When Ge2ON2 (Cc) is calculated with r2SCAN shifted to the HSE06 gap, the direct absorption onset at α = 1 μm⁻¹ is 4.48 eV, the calculated absorption threshold measured from the band-gap energy is 0.40 eV, the direct absorption onset at α = 10 μm⁻¹ is 5.35 eV, the direct optical absorption coefficient α at λ = 589 nm is 0.00 per μm and the ideal solar conversion efficiency of a 0.5 micron thick PV cell without phonon-assisted absorption is 0.0 %.
We ran DFT-r2SCAN on In5Sn (C2/m) and found that its In 5s PDOS at E_F (states/eV/In atom) is 0.085, its In 5p PDOS at E_F (states/eV/In atom) is 0.34, its Sn 5s PDOS at E_F (states/eV/Sn atom) is 0.064 and its Sn 5p PDOS at E_F (states/eV/Sn atom) is 0.43.
When Tl2NiO4 (Ima2) is calculated with r2SCAN+U, the mean net atomic charge of Tl from Bader analysis is 1.56 e, the mean net atomic charge of Ni from Bader analysis is 1.35 e and the mean net atomic charge of O from Bader analysis is -1.12 e.
We ran r2SCAN+rVV10 on C16H24Cl2N2O4 (P-1) and found that its B_0 is 18 GPa.